Simulation summary

DFT-r2SCAN gives the (101) face of PdSr$_{2}$ (I4/mcm) (10.1 Å thick film) a N(E) within ~0.2 eV of E$_{F}$ of 0.599 states/eV per atom.

DFT-HSE06 gives the (100) face of FeGeRh$_{2}$ (I4/mmm) (5.9 Å thick film) a calculated band gap of 0.00 eV.

MACE-MPA-0 (machine-learned potential) gives Au$_{2}$La$_{3}$Mg$_{3}$Pd (P-62m) a min. optical phonon freq. at Γ (imag. as negative) of 56.96 cm^-1.

r²SCAN+rVV10 predicts that Co replacing Ni in NiPt$_{2}$Zn (P4/mmm) (substituted fraction x = 1/8) has a N(E) within ~0.4 eV of E$_{F}$ of 0.618 states/eV per atom, a spin polarization around the Fermi energy of -43.05 %, a M$_{tot}$ per cell of 11.4 μ_B and a largest on-site spin moment of 2.299 μ_B.

r²SCAN+D4 gives a neutral Cd vacancy (site 4 of 5) in Cd$_{5}$STe$_{5}$Zn (P3m1) (relative to the pure elements, supercell of 36 atoms) (remark: doubtful: it includes the strain energy of another functional's geometry) an E$_{f}$ of 3.33 eV.

SOGGA gives the (110) face of Au$_{3}$InSb$_{2}$ (I4/mmm) (8.4 Å thick film) a work function Φ of 4.38 eV.

DFT-HSE06 predicts that the (010) face of Cr$_{3}$V$_{4}$ (Cm) (7.2 Å thick film) has a calculated band gap of 0.00 eV.

DFT-PBEsol gives Al$_{10}$As$_{8}$BiP (P-4) an effective mass of electrons of 0.29 m_0.

DFT-HSE06 gives orthorhombic ClO$_{4}$Tl (Pnma) an enthalpy of formation of -0.25 eV per atom. Experimentally, it has a formation enthalpy of -138 kJ/mol (orthorhombic, 298 K).

DFT-PBEsol gives Co$_{2}$Fe$_{13}$Ir (P4/mmm) an atomic volume of 11.3 Å³/atom.

TASK gives a neutral P vacancy in Al5PSb4 (I-4) (40-atom cell) (remark: doubtful: the cell's symmetry or starting geometry may have kept it from a lower structure) a calculated energy gap between occupied and unoccupied states of 0.000 eV.

DFT-r2SCAN predicts that a (100) film of MgLa2P2 (about 12 Å thick (on the ordered crystal's own axes)) has a work function Φ of 2.85 eV.

AM05 predicts that the (11-20) face of Co$_{2}$LaRu (R3m) (6.2 Å thick film) has a total magnetic moment per atom of 0.73 μB per atom.

vdW-DF3-opt2 gives the (100) face of As$_{4}$BeSn$_{2}$Zn (I-4) (14.3 Å thick film) (remark: doubtful: it includes the strain energy of another functional's geometry) a surface energy σ of 0.87 J/m^2.

r²SCAN+rVV10 gives the (100) face of Si$_{10}$Ta$_{2}$W$_{3}$ (C2/m) (12.5 Å thick film) (remark: doubtful: it includes the strain energy of another functional's geometry) a surface energy σ of 2.64 J/m^2.

DFT (LDA) predicts that a neutral W vacancy in SiTaW (Pnma) (relative to the pure elements, supercell of 24 atoms) (remark: doubtful: it includes the strain energy of another functional's geometry) has an E$_{f}$ of 1.35 eV.

MACE-MPA-0 (machine-learned potential) gives Pb replacing Pd in Al$_{2}$Pd (Fm-3m) (substituted fraction x = 1/16) an energy of substitution of 2.83 eV.

DFT-PBEsol gives W replacing Fe (8-fold site) in Al$_{2}$Fe$_{3}$Si$_{3}$ (P-1) (substituted fraction x = 1/12) (remark: doubtful: the moment doesn't fit the electron count, so bands are partly filled on this k-mesh) a M$_{tot}$ per cell of 0.908 μ_B and a largest on-site spin moment of 0.252 μ_B.

DFT-r2SCAN gives AuPdSn$_{2}$Sr (P4/nmm) a length of lattice vector a of 4.687 Å, a c-axis lattice parameter of 10.94 Å, a D$_{calc}$ of 8.684 g cm⁻³, an avg. NN distance r$_{NN}$ of 2.854 Å and a shortest interatomic contact of 2.637 Å.

r²SCAN+rVV10 gives Pb replacing vanadium in CaO$_{5}$V$_{2}$ (P2$_{1}$/m) (substituted fraction x = 1/8) a M$_{tot}$ per cell of 3 μ_B and a largest on-site spin moment of 0.766 μ_B.

vdW-DF-cx gives CoIrTa (P6$_{3}$/mmc) a N(E) within ~0.2 eV of E$_{F}$ of 0.740 states/eV per atom.

r²SCAN+D3(BJ)-ATM gives the (11-20) face of AgGaZn (P3m1) (4.4 Å thick film) a work function Φ of 4.36 eV.

DFT-PBEsol gives Hf substituting for Bi in La2BiO2 (I4/mmm) (1 in 5) an energy of substitution of 3.62 eV.

DFT-HSE06 predicts that a neutral La vacancy in Cu$_{3}$Ge$_{4}$La$_{2}$Mn (P-4m2) (periodic cell with 30 atoms) has a N(E) within ~0.4 eV of E$_{F}$ of 0.317 states/eV per atom, a spin polarization around the Fermi energy of 10.38 %, a M$_{tot}$ per cell of 11.98 μ_B and a largest on-site spin moment of 4.184 μ_B.

rVV10 gives an isolated sheet of Bi$_{2}$Ga$_{2}$Sb$_{2}$Te$_{9}$ (C2/m) (1-layer) an electron affinity of 4.86 eV.

r²SCAN+SOC gives a neutral Os antisite on the Cl site in a sheet of Cl$_{2}$O$_{2}$Os (relative to the pure elements, supercell of 20 atoms) (remark: doubtful) an E$_{f}$ of 4.05 eV.

DFT-r2SCAN gives BaCaY4O8 (F-43m) a directionally averaged hole effective mass (harmonic mean) of 1.810 m_0, a Voigt–Reuss–Hill shear modulus of 39.70 GPa, an E$_{VRH}$ of 106.8 GPa, an alloy formation enthalpy from the Fd-3m parent compounds BaY$_{2}$O$_{4}$ and CaY$_{2}$O$_{4}$ of 10.83 meV atom⁻¹, a Poisson's ratio (Voigt–Reuss–Hill average) of 0.345 and a polycrystalline P-wave velocity of 5.986 km/s.

PET-OMat-S (machine-learned potential) predicts that MnPt$_{3}$Si$_{4}$Sr$_{2}$ (P-4m2) has a Voigt–Reuss–Hill shear modulus of 40.80 GPa, an E$_{VRH}$ of 106.6 GPa, an elastic constant C$_{11}$ of 145.8 GPa, an elastic constant C$_{12}$ of 54.67 GPa, an elastic constant C$_{13}$ of 75.93 GPa and an elastic constant C$_{33}$ of 124.0 GPa.

optB88-vdW predicts that the (110) face of GaIn$_{2}$Mg (I-4m2) (6.6 Å thick film) (remark: doubtful: it includes the strain energy of another functional's geometry) has a surface energy σ of 0.56 J/m^2.

MEAM (force field) gives the (110) face of tetrataenite (FeNi) (5.2 Å thick film) a surface energy σ of 2.09 J/m^2.

PBEsol+DMFT predicts that the (110) face of FeRu$_{2}$Ta (Fm-3m) (6.5 Å thick film) has a max. long-lived d moment (PM state) of 2.724 μ_B and a max. d-shell μ$_{inst}$ of 2.919 μ_B.

DFT-HSE06 gives the (110) face of MnP-type palladium monogermanide (9.1 Å thick film) (remark: doubtful: it includes the strain energy of another functional's geometry) a surface energy σ of 1.24 J/m^2.